Crystal & Case & Method & Remark & Result \\
\hline
clean, distorted cubic TaN(100) surface & surface Ta atom (bonded to 5 N, and to Cl of the adsorbate; 0.6 Å below the adsorbate-free surface's top heavy atom; one of 3 alike) beside intact adsorbed SiHCl3, coverage 0.65 per nm² & PBEsol ΔSCF on r2SCAN+rVV10 geometries & its lab check passed, but had no case like this; the thin slab distorts; the surface is metastable, as it has a lower form; partly dissociated, with a bond stretched by over 18%; the slab is probably too thin, so it may be 0.4 eV off; its calibration, in a metal, may not carry over; at best metastable, as a reacted form is lower & Ta 4f7/2 BE (vs. E_F, one-point calibration to experiment) 23.82 eV \\
hydroxyl-terminated α-Al₂O₃(0001) at a bridging OH coverage of 15.3 nm⁻² & Ta atom (in Br5Ta; bonded to 5 Br, and to O of the surface) of reacted TaBr5 (turned into Br5HOTa (with OH from the slab, with no bond to the surface)), coverage 0.73 per nm² & r2SCAN ΔSCF on r2SCAN+rVV10 geometries & its lab check passed, but had no case like this; its calibration, in a metal, may not carry over; other products may be lower; less sure, as electrons probably drifted into a level that the hole pulls down; less sure for a transition metal in a compound & Ta 4f7/2 core ionization energy (relative to the vacuum level of the surface with no adsorbate, calibrated using one experimental peak) 30.62 eV \\
bare Ta(110) & surface Ta atom (bonded to 10 Ta, and to Cl and Si of the adsorbate; 0.1 Å above the adsorbate-free surface's top heavy atom; Ta-Ta 2.81 to 3.39 Å, Ta-adsorbate Cl 2.60 Å, Ta-adsorbate Si 2.82 Å) beside reacted SiHCl3 (split into ClSi (on Ta), H (on Ta) and 2 × Cl (on Ta)), coverage 0.81 per nm² & RPBE ΔSCF on r2SCAN+rVV10 geometries & its lab check passed, but had no case like this; other products may be lower & Ta 4f7/2 BE (vs. E_F, one-point calibration to experiment) 22.20 eV; Ta 4f7/2 core-level shift with respect to the substrate line 0.64 eV \\